Simulation summary

Y4SiAsSe2 [P2/m] / DFT (r2SCAN) / reflectivity for light of wavelength 450 nm 30 % / reflectivity for light of wavelength 550 nm 31 % / reflectivity for light of wavelength 633 nm 32 % / reflectivity for light of wavelength 650 nm 33 %
Na2UO4 [Pccn] / DFT (r2SCAN) / number of electrons in occupied 6d states per U atom 1.8 / occupied U 6d band center relative to the valence band maximum -3.22 eV / number of electrons in occupied 5f states per U atom 2.5 / occupied U 5f band center relative to the valence band maximum -1.83 eV / number of electrons in occupied 2p states per O atom 4.7 / occupied O 2p band center relative to the valence band maximum -2.07 eV
Sc6Mg5Sn [Cmmm, #65] / DFT (r2SCAN) / ⟨V_Bader⟩(Sc) 17.1 Å^3 / ⟨V_Bader⟩(Mg) 24.9 Å^3 / ⟨V_Bader⟩(Sn) 45.0 Å^3
ordered MgSiAs1.5P0.5 [C2, #5] / DFT (r2SCAN) / effective hole mass along a direction tilted 9° from the normal to the b–c plane 0.30 m0 / hole mass along the b-axis 0.59 m0 / hole effective mass at 9 degrees from the crystallographic c direction 0.60 m0
Ti6TaZn5 [Immm, #71] / DFT (r2SCAN) / shear elastic modulus 47.2 GPa / Young modulus 126 GPa / negative ratio of transverse to axial strain 0.33 / mass per unit volume 7.00 g/cm^3 / B 123 GPa / Ranganathan–Ostoja-Starzewski anisotropy index 4.8
MnRh5Al4 [P4/mmm, #123] / DFT (r2SCAN) (remark: metallic, and in good metals electrons carry most of the heat) / ratio of bulk modulus to shear modulus 1.79 / longitudinal elastic wave velocity (vl) 6.53 km/s / shear-wave speed cs 3.69 km/s / average sound speed v_avg 4.11 km/s / Debye characteristic temperature 515 K / κL,min 1.4 W/m-K
SrScAu [P4/nmm, #129] / DFT (r2SCAN) (remark: metallic, and in good metals electrons carry most of the heat) / ratio of bulk modulus to shear modulus 3.02 / longitudinal elastic wave velocity (vl) 3.16 km/s / shear-wave speed cs 1.51 km/s / average sound speed v_avg 1.70 km/s / Debye characteristic temperature 166 K / κL,min 0.37 W/m-K
half-Heusler TaFeSb [F-43m] / r2SCAN shifted to the HSE06 gap / α_dir(589 nm) 0.00 per μm / ideal PCE at 0.5 μm absorber thickness (direct transitions only) 7.6 %
DyFe2PaO8 [I-4m2, #119] / r2SCAN+U shifted to the HSE06 gap / n⊥c (λ = 589 nm) 2.84 / c-axis refractive index at 589 nm 2.83
C14H18O10S2 [P-1, #2] / r2SCAN+rVV10 / elastic constant C44 13.0 GPa / elastic constant C55 7.7 GPa / elastic constant C66 10.8 GPa / elastic constant C14 -2.3 GPa / elastic constant C15 1.3 GPa / elastic constant C16 3.1 GPa
BaHgSiS4 [Ama2, #40] / r2SCAN+rVV10 / electron band mass 1.90 m0
CrZrTaO6 [P42nm, #102] / r2SCAN+U / magnetic moment 0.0 μB per atom